{"formula": "Sr2AuCu", "sg": "Fm-3m", "xc": "vdW-DF-cx", "near-Fermi-level density of states (DOS, window half-width ≈ 0.2 eV) [states/eV per atom]": 0.725, "average band velocity magnitude at EF [10⁵ m/s]": 5.883, "G_Hill [GPa]": 22.73, "isotropic Young's modulus in the Voigt–Reuss–Hill (VRH) scheme [GPa]": 58.10, "C11 [GPa]": 69.16, "C12 [GPa]": 30.85}
{"formula": "CsRb3K2As2", "sg": "P3m1", "case": "+2% uniaxial strain along [0001], other dimensions held", "xc": "LDA", "near-Fermi-level density of states (DOS, window half-width ≈ 0.2 eV) [states/eV per atom]": 0.654}
{"formula": "ordered CaHf0.5Zr0.5Sb0.5P1.5", "sg": "Pm", "case": "-1% biaxial strain in the (001) plane", "xc": "TASK", "near-Fermi-level density of states (DOS, window half-width ≈ 0.2 eV) [states/eV per atom]": 0.102}
{"formula": "WCo", "sg": "P4/mmm", "xc": "PBEsol", "near-Fermi-level density of states (DOS, window half-width ≈ 0.2 eV) [states/eV per atom]": 0.615, "average band velocity magnitude at EF [10⁵ m/s]": 5.160, "free-carrier plasma energy averaged over all directions [eV]": 6.473, "intraband plasma frequency ωp (E ∥ ab) [eV]": 6.877, "c-axis Drude plasma frequency [eV]": 5.575, "ρ × λ (directional average) [10⁻¹⁶ Ω m²]": 7.673}
{"formula": "SrMgAg", "sg": "P4/nmm", "case": "on the lattice of SrMgZn", "xc": "r²SCAN", "near-Fermi-level density of states (DOS, window half-width ≈ 0.2 eV) [states/eV per atom]": 0.620, "free-carrier plasma energy averaged over all directions [eV]": 5.058, "intraband plasma frequency ωp (E ∥ ab) [eV]": 5.693, "c-axis Drude plasma frequency [eV]": 3.453, "ρ × λ (directional average) [10⁻¹⁶ Ω m²]": 13.73, "ab-plane ρ × λ [10⁻¹⁶ Ω m²]": 11.15}
{"formula": "L10 PdCu", "sg": "P4/mmm", "xc": "r²SCAN", "near-Fermi-level density of states (DOS, window half-width ≈ 0.2 eV) [states/eV per atom]": 0.807, "average band velocity magnitude at EF [10⁵ m/s]": 3.433}
{"formula": "Mn5Mo", "sg": "C2/m", "xc": "LDA", "remark": "doubtful", "near-Fermi-level density of states (DOS, window half-width ≈ 0.2 eV) [states/eV per atom]": 1.430, "degree of spin polarisation around EF [%]": 16.29, "largest atomic spin magnetic moment [μB]": 2.407}
{"formula": "Hf2Ru", "sg": "I4/mmm", "case": "on the lattice of Ti2Ru", "xc": "vdW-DF3-opt1", "near-Fermi-level density of states (DOS, window half-width ≈ 0.2 eV) [states/eV per atom]": 0.711, "average band velocity magnitude at EF [10⁵ m/s]": 4.734}
{"formula": "Ti2WIn", "sg": "P4/mmm", "case": "+3% uniaxial strain along [110], other dimensions held", "xc": "WC", "near-Fermi-level density of states (DOS, window half-width ≈ 0.2 eV) [states/eV per atom]": 0.678, "average band velocity magnitude at EF [10⁵ m/s]": 3.202}
{"formula": "TiZrTaSe6", "sg": "P3m1", "case": "+1.5% biaxial strain in the (0001) plane", "xc": "SCAN", "near-Fermi-level density of states (DOS, window half-width ≈ 0.2 eV) [states/eV per atom]": 0.383}
{"formula": "Hf2Zr2C", "sg": "P-3m1", "xc": "rMS-RPBEl", "near-Fermi-level density of states (DOS, window half-width ≈ 0.2 eV) [states/eV per atom]": 0.669}
{"formula": "Ga4BAs3Sb2", "sg": "R3m", "case": "on the lattice of Al4BAs3Sb2", "xc": "BLYP", "near-Fermi-level density of states (DOS, window half-width ≈ 0.2 eV) [states/eV per atom]": 0.060}
{"formula": "Ti2CuPdGa2", "sg": "P-6m2", "xc": "HSE06", "near-Fermi-level density of states (DOS, window half-width ≈ 0.2 eV) [states/eV per atom]": 0.552}
{"formula": "CaIr2Al3", "sg": "P4/mmm", "xc": "TM", "near-Fermi-level density of states (DOS, window half-width ≈ 0.2 eV) [states/eV per atom]": 0.256}
{"formula": "RuAgO4", "sg": "I-4", "xc": "OFR2", "near-Fermi-level density of states (DOS, window half-width ≈ 0.2 eV) [states/eV per atom]": 0.660, "degree of spin polarisation around EF [%]": 66.86, "largest atomic spin magnetic moment [μB]": 0.445}
{"formula": "AgPdH3", "sg": "P6_3/mmc", "case": "on the lattice of KPdH3", "xc": "HSE06", "near-Fermi-level density of states (DOS, window half-width ≈ 0.2 eV) [states/eV per atom]": 0.082}
{"formula": "Sn2CSi", "sg": "C2", "xc": "MS0", "near-Fermi-level density of states (DOS, window half-width ≈ 0.2 eV) [states/eV per atom]": 0.243}
{"formula": "Y3In2Al", "sg": "P4/mmm", "xc": "rev-vdW-DF2", "near-Fermi-level density of states (DOS, window half-width ≈ 0.2 eV) [states/eV per atom]": 0.638}
{"formula": "Mg3Ca", "sg": "Pm-3m", "xc": "r²SCAN", "near-Fermi-level density of states (DOS, window half-width ≈ 0.2 eV) [states/eV per atom]": 0.572, "average band velocity magnitude at EF [10⁵ m/s]": 7.897, "free-carrier plasma energy averaged over all directions [eV]": 6.417, "ρ × λ (directional average) [10⁻¹⁶ Ω m²]": 10.48}
{"formula": "Fe5SiAs", "sg": "P4/mmm", "case": "-2% biaxial strain in the (001) plane", "xc": "LDA", "near-Fermi-level density of states (DOS, window half-width ≈ 0.2 eV) [states/eV per atom]": 1.333, "degree of spin polarisation around EF [%]": -51.36, "largest atomic spin magnetic moment [μB]": 1.991}
{"formula": "TiNiCo4", "sg": "F-43m", "xc": "PBEsol+SOC", "near-Fermi-level density of states (DOS, window half-width ≈ 0.2 eV) [states/eV per atom]": 1.541, "largest atomic spin magnetic moment [μB]": 1.391, "maximum on-site orbital magnetic moment (absolute value) [μB]": 0.074}
{"formula": "Ta2Si3C5", "sg": "P3m1", "case": "-2.25% uniaxial strain along [0001], other dimensions held", "xc": "PBEsol", "near-Fermi-level density of states (DOS, window half-width ≈ 0.2 eV) [states/eV per atom]": 0.283, "E(ε) − E(0) [meV atom⁻¹]": 7.487, "tension-positive uniaxial stress [GPa]": -9.245}
{"formula": "ScTiAl6", "sg": "P-6m2", "xc": "LDA (VWN)", "near-Fermi-level density of states (DOS, window half-width ≈ 0.2 eV) [states/eV per atom]": 0.470}
{"formula": "Hf2SiN", "sg": "Immm", "xc": "MN15-L", "near-Fermi-level density of states (DOS, window half-width ≈ 0.2 eV) [states/eV per atom]": 0.403, "average band velocity magnitude at EF [10⁵ m/s]": 4.666}
{"formula": "Ti2GeAsTe2", "sg": "P-4m2", "xc": "HSE06+D3(BJ)", "near-Fermi-level density of states (DOS, window half-width ≈ 0.2 eV) [states/eV per atom]": 0.286, "G_Hill [GPa]": 46.19, "isotropic Young's modulus in the Voigt–Reuss–Hill (VRH) scheme [GPa]": 111.8, "C11 [GPa]": 195.4, "C12 [GPa]": 70.33, "C13 [GPa]": 50.29}
{"formula": "TiRuAu2", "sg": "P4/mmm", "xc": "LDA", "near-Fermi-level density of states (DOS, window half-width ≈ 0.2 eV) [states/eV per atom]": 0.428, "average band velocity magnitude at EF [10⁵ m/s]": 2.282}
{"formula": "BaCaGeBi", "sg": "Pmmm", "xc": "r2SCAN+SOC", "near-Fermi-level density of states (DOS, window half-width ≈ 0.2 eV) [states/eV per atom]": 0.494, "average band velocity magnitude at EF [10⁵ m/s]": 7.015}
{"formula": "Ru3Zn", "sg": "P4/mmm", "xc": "SCAN+rVV10", "near-Fermi-level density of states (DOS, window half-width ≈ 0.2 eV) [states/eV per atom]": 1.064, "average band velocity magnitude at EF [10⁵ m/s]": 3.990}
{"formula": "Zr2Mo", "sg": "P-3m1", "xc": "r²SCAN", "near-Fermi-level density of states (DOS, window half-width ≈ 0.2 eV) [states/eV per atom]": 1.165, "free-carrier plasma energy averaged over all directions [eV]": 4.310, "intraband plasma frequency ωp (E ∥ ab) [eV]": 4.012, "c-axis Drude plasma frequency [eV]": 4.852, "ρ × λ (directional average) [10⁻¹⁶ Ω m²]": 10.45, "ab-plane ρ × λ [10⁻¹⁶ Ω m²]": 11.52}
{"formula": "WAl5", "sg": "R32", "case": "+2.4% uniaxial strain along [1-100]", "xc": "SCAN", "near-Fermi-level density of states (DOS, window half-width ≈ 0.2 eV) [states/eV per atom]": 0.245}
{"formula": "Ti2GaN", "sg": "R-3m", "case": "at 5 GPa", "xc": "rev-vdW-DF2", "near-Fermi-level density of states (DOS, window half-width ≈ 0.2 eV) [states/eV per atom]": 0.402, "average band velocity magnitude at EF [10⁵ m/s]": 3.413}
{"formula": "VNi", "sg": "P4/mmm", "xc": "LDA", "near-Fermi-level density of states (DOS, window half-width ≈ 0.2 eV) [states/eV per atom]": 0.861, "average band velocity magnitude at EF [10⁵ m/s]": 3.864, "G_Hill [GPa]": 97.20, "isotropic Young's modulus in the Voigt–Reuss–Hill (VRH) scheme [GPa]": 257.8, "C11 [GPa]": 436.6, "C12 [GPa]": 117.5}